Simulation summary

Task: estimate the r²SCAN result for a Zn atom (bonded to 4 O; 4.00 Å from the defect) at an O vacancy holding one H (charge +1; as H on metal; the missing O was bonded to 1 In, 1 Ga and 1 Zn; nearest metals Ga at 1.7 Å, Zn at 2.0 Å, In at 2.3 Å, Ga at 2.8 Å and Ga at 3.3 Å) in amorphous InGaZnO4 of low density (5.53 g/cm³) (remark: not checked against measurements; a learned potential made the glass; includes a lasting rearrangement of the glass; without the cell's charged background, about 0.2 eV higher per unit of positive charge; with the core hole its sign may differ).
Answer: initial-state Zn 1s core-level binding energy shift relative to the Zn average in the defect-free film 0.42 eV and initial-state ΔBE(Zn 1s) vs. the same atom without the defect 0.17 eV